DFT results

## Bi2RuFeO6 (C2/m)
DFT-PBEsol results
formation energy from the elements: -1.0 eV/atom

## Cd2AsCl (P3m1)
DFT (LDA) results
remark: doubtful: it includes the strain energy of another functional's geometry
formation energy from the elements: -0.3 eV/atom

## TaVS5 (Amm2)
vdW-DF-cx results
formation energy from the elements: -0.7 eV/atom

## ordered In2Sn0.5Si0.5O5 (Amm2)
PBE+D3(BJ) results
remark: doubtful: it includes the strain energy of another functional's geometry
formation energy from the elements: -1.7 eV/atom

## CSi5N8 (I-4)
DFT-PBE results
remark: doubtful: it includes the strain energy of another functional's geometry
formation energy from the elements: -0.5 eV/atom

## Pt6SiGe2 (P-6)
PET-OMat-S (machine-learned potential) results
formation energy from the elements: -0.4 eV/atom

## LaYAl2O6 (P4/mmm)
WC results
remark: doubtful: it includes the strain energy of another functional's geometry
formation energy from the elements: -3.3 eV/atom

## CuCd2GaS4 (Cm)
DFT-PBE results
formation energy from the elements: -0.6 eV/atom

## Nb3Ga (Pm-3m)
DFT-PBE results
formation energy from the elements: -0.1 eV/atom

## ordered PbS0.5Se0.5 (P4/mmm)
DFT-PBEsol results
formation energy from the elements: -0.5 eV/atom

## In5Al2P4As3 (R3m)
AM05 results
remark: doubtful: it includes the strain energy of another functional's geometry
formation energy from the elements: -0.2 eV/atom

## Al3Se2S (Cm)
PET-OMat-S+D3(BJ) (machine-learned potential) results
formation energy from the elements: -0.7 eV/atom